Simulation summary

Cu2Al2Te3Se (C2), Se vacancy, in the growth that favours it most by r2SCAN+rVV10 with HSE06 band edges -> defect formation energy of the +2 charge state for EF at the valence band edge 2.52 eV, defect formation energy of the +1 charge state for EF at the valence band edge 3.32 eV, defect formation energy of the 0 charge state for EF at the valence band edge 2.38 eV, defect formation energy of the -1 charge state for EF at the valence band edge 3.67 eV, defect formation energy of the -2 charge state for EF at the valence band edge 5.34 eV, defect formation energy of the -3 charge state for EF at the valence band edge 7.82 eV
Li4SeO5(100) slab (C2/c), Li-terminated, with O and Li beneath by DFT (r2SCAN) -> specific surface energy 0.8 J m⁻²
MnSc2S4 (Fd-3m), (100) surface, ending in half a plane of Mn over Sc2S4, from the bulk band edges by hybrid DFT (HSE06) -> CBM depth below vacuum 4.0 eV
Cu2BeGeTe4 (I-4), (001) surface, ending in half a plane of CuGe over 2 Te, from the bulk band edges by hybrid DFT (HSE06) -> ionization potential 4.8 eV
β-Ga2O3 (C2/m), complex formed by a Sn-for-Ga substitution and a Ti-for-Ga substitution by hybrid DFT (HSE06) -> total magnetisation (charge state +2) 0 Bohr magnetons, total magnetisation (charge state +1) 1 Bohr magnetons
CuAlTe2 (I-42d), Te vacancy by hybrid DFT (HSE06) (remark: further charges may be stable) -> (2+/0) thermodynamic transition level above the valence band edge 0.12 eV, (2+/0) thermodynamic transition level below the conduction band edge 2.14 eV, (0/2−) thermodynamic transition level above the valence band edge 1.30 eV, (0/2−) thermodynamic transition level below the conduction band edge 0.96 eV
Ca3Al2N4 (C2/c), N-on-Al antisite by hybrid DFT (HSE06) -> (−/2−) thermodynamic transition level above the valence band edge 2.11 eV, (−/2−) thermodynamic transition level below the conduction band edge 1.64 eV
CuAlTeS (Cc), Te vacancy by r2SCAN with HSE06 band edges -> ZPL of the conduction-band-to-defect transition (initial charge state 0) 1.26 eV, dFC (electron capture, initial charge state 0) 1.32 eV
Zr6In2N(110) slab (Fm-3m), terminated by a half-occupied layer of Zr, with Zr2In2N beneath by DFT (r2SCAN) -> scalar surface stress ½ Tr f (positive if tensile) 1.4 N/m
SrCuAs (P6_3/mmc), Gd-for-Sr substitution by r2SCAN with HSE06 band edges -> number of unpaired electrons outside 4f shells in charge state +1 0.00, number of unpaired electrons outside 4f shells in charge state 0 1
Ru2AlSn(100) slab (Fm-3m), terminated by a half-occupied layer of Ru, with AlSn beneath by DFT (r2SCAN) -> outward relaxation of surface Ru atoms relative to the slab center -0.23 angstrom
TiGeTe6 (C2/m), I-for-Te substitution, site 4i at 0.35 0 0.98 by DD-RSH-CAM -> (+/0) thermodynamic transition level above the valence band edge 0.52 eV, (+/0) thermodynamic transition level below the conduction band edge 0.00 eV
B3 ZnO, Zn vacancy by r2SCAN with HSE06 band edges -> number of unpaired spins in charge state -1 1, number of unpaired spins in charge state -2 0.00
Mg2Ge2As3P(110) slab (C2), terminated by a half-occupied layer of As, with Mg beneath, from the bulk band edges by hybrid DFT (HSE06) -> ionization potential 5.0 eV
diamond cubic Si, complex formed by a substitutional S dopant and a substitutional Zn dopant by hybrid DFT (HSE06) -> complex binding energy (energy released on pairing) for (S_{Si}-Zn_{Si})⁺ from S_{Si}²⁺ + Zn_{Si}⁻ 2.05 eV, complex binding energy (energy released on pairing) for (S_{Si}-Zn_{Si})⁰ from S_{Si}⁺ + Zn_{Si}⁻ 2.55 eV
BiIrO4(10-1) slab (P2_1/c), terminated by 2 O, with O beneath by DFT (r2SCAN) -> site-projected magnetic moment of the outermost Ir atoms 0.01 Bohr magnetons